Simulation summary

- H2ZrWO6 (R-3, rhombohedral): PBEsol average volume per atom 9.1 Å^3/atom
- PdAu (Pm-3m, cubic), at the lattice parameters of PdCu: PBEsol mean distance to the closest neighbouring atom 2.565 Å, mean Au-site bond distance (CN = 8) 2.565 Å
- Sr2NF (R-3m): PBE+D2 average electron effective mass 0.33 m_e
- ErTiFe11C (Imm2): PBE enthalpy of formation -0.10 eV atom⁻¹